First-principles data

We ran r2SCAN+rVV10 on the reaction [C5H14NSi]* + HfCl4 → Cl* + [C5H14NSi]HfCl3* at a full inhibitor layer of (dimethylamino)trimethylsilane (bound by SiMe3(NMe2) → SiC5H14N* + ½ H2; 2.0 per nm²) on bare (110) face of tungsten (1.48 nm² supercell) and found that its reacting Hf···N separation at the transition state is 4.43 angstrom, its reacting Hf···Cl separation at the transition state is 3.48 angstrom and its reacting Cl···W separation at the transition state is 4.49 angstrom. When the reaction HfCp(NMe2)3 → Hf(C5H5)(NMe2)2* + NMe2* (HfCp(NMe2)3 = (cyclopentadienyl)tris(dimethylamido)hafnium) at a full inhibitor layer of 3-hexyne (bound by hexyne → C6H9* + ½ H2; 2.7 per nm²), less one molecule per cell, on bare (111) face of copper (1.48 nm² supercell) is calculated with r2SCAN+rVV10 (remark: an unconfirmed saddle; the inhibitors move aside, over an unknown barrier), the reacting Hf···N separation at the transition state is 3.17 angstrom, the reacting Hf···Cu separation at the transition state is 2.89 angstrom and the reacting N···Cu separation at the transition state is 1.95 angstrom. When the reaction [C5H14NSi]* + HfCl4 → Cl* + [C5H14NSi]HfCl3* at a full inhibitor layer of (dimethylamino)trimethylsilane (bound by SiMe3(NMe2) → SiC5H14N* + ½ H2; 0.9 per nm²) on bare NiSi(010) surface, indexed in Pnma with b as the shortest axis (1.13 nm² supercell) is calculated with r2SCAN+rVV10 (remark: the slab has a lower form), the reacting Hf···N separation at the transition state is 2.88 angstrom, the reacting Hf···Cl separation at the transition state is 2.47 angstrom, the reacting Cl···Si separation at the transition state is 3.67 angstrom and the reacting N···Si separation at the transition state is 3.72 angstrom. When the reaction [C2H2N3]* + HfCl4 → Cl* + [C2H2N3]HfCl3 at a full inhibitor layer of 1,2,4-triazole (bound by triazole + NH2* → C2H2N3* + NH3; 3.4 per nm²) on non-crystalline Si₃N₄ with 4.3 surface NH₂ and 4.3 surface NH per square nanometer (1.16 nm² supercell) is calculated with r2SCAN+rVV10 (remark: one patch of a glass that a learned potential made; the slab has a lower form), the reacting Hf···N separation at the transition state is 2.44 angstrom, the reacting Cl···Si separation at the transition state is 2.29 angstrom, the reacting Hf···Cl separation at the transition state is 2.59 angstrom and the reacting N···Si separation at the transition state is 2.49 angstrom. When the reaction Hf(NMe2)4 → Hf(NMe2)3* + NMe2* (Hf(NMe2)4 = tetrakis(dimethylamido)hafnium) at a full inhibitor layer of iodoethane (bound by EtI → C2H4* + I* + ½ H2; 2.5 per nm²), less one molecule per cell, on bare (0001) face of ruthenium (1.57 nm² supercell) is calculated with r2SCAN+rVV10 (remark: the inhibitors move aside, over an unknown barrier), the reacting Hf···N separation at the transition state is 3.05 angstrom, the reacting Hf···Ru separation at the transition state is 2.98 angstrom and the reacting N···Ru separation at the transition state is 2.08 angstrom. When the reaction Hf(NMe2)4 → Hf(NMe2)3* + NMe2* (Hf(NMe2)4 = tetrakis(dimethylamido)hafnium) at a full inhibitor layer of bis(dimethylamino)dimethylsilane (bound by SiMe2(NMe2)2 → SiC6H17N2* + ½ H2; 0.7 per nm²) on bare (0001) face of cobalt (1.47 nm² supercell) is calculated with r2SCAN+rVV10 (remark: an unconfirmed saddle; the inhibitors move aside, over an unknown barrier), the reacting Hf···N separation at the transition state is 3.06 angstrom and the reacting N···Co separation at the transition state is 1.89 angstrom. When the reaction [C6H6N]* + Hf(MeCp)2Me(OMe) → Me* + [C6H6N]Hf(MeCp)2(OMe) (Hf(MeCp)2Me(OMe) = methoxo(methyl)bis(methylcyclopentadienyl)hafnium) at a full inhibitor layer of aniline (bound by aniline + OH* → C6H6N* + H2O; 4.2 per nm²), less one molecule per cell, on non-crystalline HfO₂ with 6.7 surface OH groups per square nanometer (1.19 nm² supercell) is calculated with r2SCAN+rVV10 (remark: one patch of a glass that a learned potential made), the shorter reacting Hf–N bond distance at the saddle point is 2.23 angstrom, the d_long(Hf-N) of the reacting pairs at the TS is 3.24 angstrom, the shorter reacting C–Hf bond distance at the saddle point is 2.46 angstrom and the d_long(C-Hf) of the reacting pairs at the TS is 2.71 angstrom. When the reaction [C6H4N3]* + Hf(NMe2)4 → NMe2* + [C6H4N3]Hf(NMe2)3 (Hf(NMe2)4 = tetrakis(dimethylamido)hafnium) at a full inhibitor layer of benzotriazole (bound by benzotriazole + OH* → C6H4N3* + H2O; 2.1 per nm²) on non-crystalline SiO₂ with 4.1 surface OH groups per square nanometer (1.45 nm² supercell) is calculated with r2SCAN+rVV10 (remark: an unconfirmed saddle; one patch of a glass that a learned potential made; the slab has a lower form), the shorter reacting Hf–N bond distance at the saddle point is 2.49 angstrom, the d_long(Hf-N) of the reacting pairs at the TS is 2.60 angstrom, the shorter reacting N–Si bond distance at the saddle point is 1.84 angstrom and the d_long(N-Si) of the reacting pairs at the TS is 2.51 angstrom. We ran r2SCAN+rVV10 on the reaction Hf(NMe2)4 → Hf(NMe2)3* + NMe2* (Hf(NMe2)4 = tetrakis(dimethylamido)hafnium) at a full inhibitor layer of bis(dimethylamino)dimethylsilane (bound by SiMe2(NMe2)2 → SiC4H12N* + C2H6N*; 1.3 per nm²), less one molecule per cell, on clean C54-TiSi₂(001) surface (1.57 nm² supercell) (remark: the slab has a lower form) and found that its reacting Hf···N separation at the transition state is 3.17 angstrom, its reacting Hf···Si separation at the transition state is 2.58 angstrom and its reacting N···Si separation at the transition state is 3.54 angstrom. We ran r2SCAN+rVV10 on the reaction [C6H6N]* + Hf(NMe2)4 → NMe2* + [C6H6N]Hf(NMe2)3 (Hf(NMe2)4 = tetrakis(dimethylamido)hafnium) at a full inhibitor layer of aniline (bound by aniline + OH* → C6H6N* + H2O; 4.3 per nm²), less one molecule per cell, on amorphous InGaZnO4 with 6.9 OH per nm² (1.16 nm² cell) (remark: may be too low, as electrons probably enter the slab's coarsely sampled conduction band; one patch of a glass that a learned potential made; the slab has a lower form) and found that its shorter reacting Hf–N bond distance at the saddle point is 2.42 angstrom, its d_long(Hf-N) of the reacting pairs at the TS is 2.60 angstrom, its shorter reacting N–Zn bond distance at the saddle point is 2.05 angstrom and its d_long(N-Zn) of the reacting pairs at the TS is 4.29 angstrom.